We ran PBEsol+D3(BJ) on Sn₄S₂TeSe₅ (space group Pm) and found that its density of electronic states g(E) within roughly 0.4 eV on either side of the Fermi level is 0.168 states/eV per atom.
We ran HSE06@PBE on AlGaN₂ (space group Pmn2₁) and found that its calculated E_gap is 4.03 eV.
We ran MACE-MPA-0 (machine-learned potential) on SnNiAuIn (space group P3m1) and found that its second-order elastic constant C44 is 37.34 GPa, its Hill-averaged Poisson ratio is 0.337, its longitudinal wave velocity of the polycrystalline aggregate is 3.520 km s⁻¹, its polycrystalline transverse sound velocity is 1.744 km s⁻¹ and its θ_D^el is 213.4 K.
When antifluorite lithium oxide (1 1 1) (thickness t = 13.2 Å) is calculated with DFT (PBEsol), the calculated min. direct gap is 3.055 eV.
When the (100) surface of FeCoTe2 (space group Imm2) (7.9 Å film) is calculated with RPBE (remark: doubtful), the density of electronic states g(E) within roughly 0.2 eV on either side of the Fermi level is 0.795 states/eV per atom, the spin polarisation of the electronic states near the Fermi level is -11.77 % and the largest atomic spin magnetic moment is 2.001 Bohr magnetons.
When the point defect Sn_Ti (next to 3 S and 3 Se) in Ti₃SeS₂ (space group Cm) (1/18 substitution) is calculated with DFT (PBEsol), the ΔE_sub is 4.58 eV.
When the (110) surface of Fe2CoNi (space group P4/mmm) (6.2 Å film) is calculated with DFT-LDA, the magnetic moment is 2.01 μ_B/atom.
When Pd (space group Fm-3m) is calculated with DFT-LDA (remark: doubtful), the density of electronic states g(E) within roughly 0.4 eV on either side of the Fermi level is 1.653 states/eV per atom.
We ran DFT (PBEsol) on W₆Ta (0 0 1) (space group C2/m) (thickness t = 21.0 Å) and found that its WF is 4.15 eV.
We ran DFT-LDA on an isolated sheet of ZnGeBr₆ (space group R3) (N = 5 layers) (remark: doubtful) and found that its electron affinity (EA) is 5.95 eV.
When Fe₂BaSe₃ (0 0 1) (space group Pnma) (thickness t = 8.9 Å) is calculated with DFT (PBEsol) (remark: not the ground state; doubtful), the density of electronic states g(E) within roughly 0.2 eV on either side of the Fermi level is 0.515 states/eV per atom and the spin polarisation of the electronic states near the Fermi level is -60.95 %.
When the (100) surface of Sr2RuNbO6 (space group I4/m) (11.1 Å film) is calculated with DFT (PBEsol), the density of electronic states g(E) within roughly 0.2 eV on either side of the Fermi level is 0.323 states/eV per atom, the spin polarisation of the electronic states near the Fermi level is -82.91 % and the largest atomic spin magnetic moment is 0.596 Bohr magnetons.
When bcc tantalum (1 1 0) (thickness t = 9.3 Å) is calculated with DFT-LDA, the density of electronic states g(E) within roughly 0.2 eV on either side of the Fermi level is 1.326 states/eV per atom.
When Cu₂Co (space group I4/mmm) is calculated with RPBE, the density of electronic states g(E) within roughly 0.2 eV on either side of the Fermi level is 0.811 states/eV per atom, the Fermi velocity averaged over the Fermi surface is 3.540 10⁵ m/s, the spin polarisation of the electronic states near the Fermi level is -62.39 % and the largest atomic spin magnetic moment is 1.678 Bohr magnetons.
When rock-salt rubidium chloride (0 0 1) (space group Fm3̄m) (thickness t = 16.7 Å) is calculated with r2SCAN meta-GGA, the valence band maximum below the vacuum level is 6.31 eV.
We ran DFT (PBEsol) on Zn substituting for Al in Cu3Al (space group Pmmn) (25% Zn) and found that its density of electronic states g(E) within roughly 0.4 eV on either side of the Fermi level is 0.315 states/eV per atom.
We ran DFT (PBE) on the (1 0 0) facet of titanium dioxide(B) (thickness t = 17.6 Å) and found that its surface energy per unit area is 0.73 J/m². Experimentally, TiO2 (rutile, P42/mnm) has a mean surface energy of 2.2 J/m² (anhydrous surface).
We ran PBE+D3(BJ) on the point defect Sn_Bi (site 3 of 3) in Bi₃SbSe₂Te₄ (space group Cm) (1/9 substitution) (remark: doubtful: the moment doesn't fit the electron count, so bands are partly filled on this k-mesh) and found that its cell spin magnetic moment is 0.545 Bohr magnetons and its largest atomic spin magnetic moment is 0.067 Bohr magnetons.
When the point defect Cl_S (site 4 of 4) in ReW₃S₈ (space group Pmm2) (doped with 6.25% chlorine) is calculated with GFN1-xTB (tight binding), the density of electronic states g(E) within roughly 0.4 eV on either side of the Fermi level is 0.180 states/eV per atom.
When SnGe₂Te₃ (0 1 0) (space group Cm) (thickness t = 8.6 Å) is calculated with DFT-LDA, the electron affinity (EA) is 4.33 eV.
We ran PBE+D3(BJ) on V substituting for Mo in WMoSe4 (space group P-3m1) (1 in 6) (remark: doubtful) and found that its cell spin magnetic moment is 0.469 Bohr magnetons and its largest atomic spin magnetic moment is 0.165 Bohr magnetons.
When the (101̄0) facet of Hf₂S (dihafnium sulfide) (space group P6₃/mmc) (thickness t = 5.9 Å) is calculated with DFT (PBEsol) (remark: doubtful: it includes the strain energy of another functional's geometry), the surface energy per unit area is 2.30 J/m².
When Ge3SiO8 (space group P2/m) is calculated with DFT (PBEsol), the calculated maximum bandgap in the neighbourhood of the Fermi energy is 2.205 eV and the calculated energy of the lowest unoccupied state relative to the highest occupied state is 2.205 eV.
We ran MS2 on the (110) surface of rock-salt LiCl (space group Fm-3m) (7.2 Å film) and found that its electron affinity (EA) is 1.36 eV.